Simulation summary

## underdense amorphous InGaZnO$_4$ of density 5.53 g/cm³, Ga atom (bonded to 4 O at 1.79 to 1.93 Å), defect-free quenched configuration #5
LAK on r2SCAN geometries results
remark: such values missed their lab check; a learned potential made the glass
gallium-71 quadrupolar coupling C_Q: 25.8 MHz